Calculated properties

HSE06+D3(BJ) predicts that Hg3SbAs2P3 (Cm) (remark: doubtful: it includes the strain energy of another functional's geometry) has a HgAsP–HgSbP mixing energy (R3m endmembers as reference) of 2.172 meV atom⁻¹.

optB88-vdW gives Hg3Sb2AsP3 (Cm) (remark: doubtful: it includes the strain energy of another functional's geometry) a HgAsP–HgSbP mixing energy (R3m endmembers as reference) of 2.297 meV atom⁻¹.